Calculated properties

Formula; Case; Method; Remark; Result
structurally reorganized variant of NH2- and NH-bearing amorphous Si3N4; one impact of a neutral 35 eV Ar atom, incident along the normal, aimed at a point 0.1 Å from the highest Si atom, on a line that passes 0.60 Å from H 0.7 Å above the top and 0.66 Å from N at the top, slab at 0 K, depths below the host's highest atom, negative above it; r²SCAN molecular dynamics; "one trajectory, not a mean; a learned potential made the glass"; "projectile depth after 30.4 fs -0.48 Å; projectile depth after 40.7 fs 0.09 Å; projectile depth after 63.2 fs 0.55 Å; projectile depth after 101.8 fs 0.53 Å; projectile depth after 171.1 fs -0.43 Å; projectile depth after 200.7 fs -1.01 Å"
p(2×1)-O/Mo(110) with O at 0.5 ML in 3-fold hollow sites; one impact of a neutral 50 eV Ar atom, incident along the normal, on a line that passes 0.97 Å from Mo 0.1 Å below the top and 1.70 Å from Mo at the top, slab at 0 K, depths below the host's highest atom, negative above it; r²SCAN molecular dynamics; one trajectory, not a mean; "projectile depth after 23 fs -0.78 Å; projectile depth after 32.4 fs -0.39 Å; projectile depth after 60 fs -0.99 Å; projectile depth after 73.2 fs -1.57 Å; projectile depth after 86.1 fs -2.18 Å; projectile depth after 111.7 fs -3.41 Å"
non-crystalline SiO2 with F, in reconstructed form; one impact of a neutral 25 eV Kr atom, incident along the normal, on a line that passes 0.56 Å from F 1.4 Å below the top and 0.92 Å from Si 2.3 Å below the top, slab at 0 K, at the moment of the greatest force on the projectile; r²SCAN molecular dynamics; "the slab is thin for this impact; one trajectory, not a mean; a learned potential made the glass"; projectile depth coordinate measured from the host's highest atom (positive into the solid) -0.01 Å
uncovered Cu(111) substrate; one impact of a neutral 50 eV Ar atom, incident at 30° from the normal, on a line that passes 0.53 Å from Cu at the top and 1.92 Å from Cu at the top, slab at 0 K, depths below the host's highest atom, negative above it; r²SCAN molecular dynamics; one trajectory, not a mean; "projectile depth after 25.3 fs -0.82 Å; projectile depth after 30.3 fs -0.71 Å; projectile depth after 52.9 fs -1.30 Å; projectile depth after 74.1 fs -2.38 Å; projectile depth after 84.5 fs -2.94 Å; projectile depth after 105.2 fs -4.06 Å"